| crystal | system | theory | remark | Ru-Al bond length (min) [angstrom] | largest bonded Ru–Al distance [angstrom] | lower end of the Ru–Ru bond-length range [angstrom] | largest bonded Ru–Ru distance [angstrom] | interatomic distance of the Ru-C bond (substrate to adsorbate) [angstrom] | interatomic distance of the Ru-O bond (substrate to adsorbate) [angstrom] |
|---|---|---|---|---|---|---|---|---|---|
| clean (110)-oriented RuAl surface | surface Ru atom (bonded to 6 Al and 4 Ru, and to C and O of the adsorbate; 0.1 Å above the adsorbate-free surface's top heavy atom; one of 3 alike) beside intact adsorbed W(CO)6, at a coverage of 1.00/nm² | r2SCAN+rVV10 | at best metastable, as a reacted form is lower | 2.56 | 2.63 | 2.93 | 3.03 | 2.15 | 2.19 |